MACE-MPA-0 (machine-learned potential) gives Zn<sub>2</sub>GePbAs<sub>4</sub> (I-42m) a formation energy of -0.1 eV/atom.
mBEEF predicts that Cu5S (C2/m) (remark: doubtful: it includes the strain energy of another functional's geometry) has a formation energy of 0.1 eV/atom.
RPA@r²SCAN predicts that RhTeBr (R3m) (remark: doubtful: it includes the strain energy of another functional's geometry) has a formation energy of -0.5 eV/atom.
TM predicts that Ba<sub>2</sub>WTiO<sub>6</sub> (Fm-3m) has a formation energy of -2.9 eV/atom.